According to PBE, ZrVN₂ [P-6m2, no. 187] has a mean density of states in a window of roughly ±0.2 eV centred on EF of 0.515 states/eV per atom and a Fermi velocity averaged over the Fermi surface of 2.951 10⁵ m/s. According to SCAN, ordered PbSi₀.₅Ge₁.₅ [P3m1, no. 156] (+3% biaxial strain in the (0001) plane, other dimensions held) has a mean density of states in a window of roughly ±0.2 eV centred on EF of 0.176 states/eV per atom. According to PBEsol, IrPtCuAl3 [Pmmm] has a mean density of states in a window of roughly ±0.2 eV centred on EF of 0.340 states/eV per atom. At the LDA level, a 2D sheet of ordered CdTe₀.₇₅Se₀.₂₅ shows a mean density of states in a window of roughly ±0.2 eV centred on EF of 0.246 states/eV per atom. According to PBEsol, MnPbO3 [R-3c] (at 2.5 GPa) has a mean density of states in a window of roughly ±0.2 eV centred on EF of 0.276 states/eV per atom, a spin polarization ratio near the Fermi energy of 86.43 % and a maximum local spin moment of 2.803 μ_B. At the PBEsol level, Ta₂NbP₃ [P-62m, no. 189] shows a mean density of states in a window of roughly ±0.2 eV centred on EF of 0.359 states/eV per atom. According to vdW-DF, HfMoPt₈ [P-1, no. 2] has a mean density of states in a window of roughly ±0.2 eV centred on EF of 1.085 states/eV per atom. According to PBE+D3(BJ), rock-salt lutetium monosulfide [Fm-3m, no. 225] (-1% biaxial strain in the (110) plane) (remark: doubtful: the k-mesh, or the interpolation on it, may be too coarse) has a mean density of states in a window of roughly ±0.2 eV centred on EF of 0.398 states/eV per atom and a Fermi velocity averaged over the Fermi surface of 9.542 10⁵ m/s. At the LDA level, TaGe [P63/mmc] (at 4 GPa, started as NiAs type) shows a mean density of states in a window of roughly ±0.2 eV centred on EF of 0.466 states/eV per atom and a Fermi velocity averaged over the Fermi surface of 5.631 10⁵ m/s. According to WC, Ni3S2 [R32] has a mean density of states in a window of roughly ±0.2 eV centred on EF of 0.382 states/eV per atom. At the PBE level, niobium(III) nitride [P6₃mc, no. 186] (at 9 GPa) shows a mean density of states in a window of roughly ±0.2 eV centred on EF of 0.298 states/eV per atom and a Fermi velocity averaged over the Fermi surface of 3.280 10⁵ m/s. At the PBE level, AgGaOSe [R3m, no. 160] (on the lattice of AgGaOS) shows a mean density of states in a window of roughly ±0.2 eV centred on EF of 0.211 states/eV per atom. According to PBE, Na₄PNF₂ [P3m1, no. 156] (at 9 GPa) has a mean density of states in a window of roughly ±0.2 eV centred on EF of 0.148 states/eV per atom. At the r2SCAN level, wolfram [Fm-3m, no. 225] shows a mean density of states in a window of roughly ±0.2 eV centred on EF of 1.242 states/eV per atom and a Fermi velocity averaged over the Fermi surface of 4.748 10⁵ m/s. According to revPBE, VFe₃N [Pm-3m, no. 221] (remark: doubtful) has a mean density of states in a window of roughly ±0.2 eV centred on EF of 0.959 states/eV per atom, a spin polarization ratio near the Fermi energy of -26.04 % and a maximum local spin moment of 1.992 μ_B. At the PBEsol level, a 2D sheet of PdNb₂Se₆ (on the lattice of PdNb2S6) shows a mean density of states in a window of roughly ±0.2 eV centred on EF of 0.206 states/eV per atom.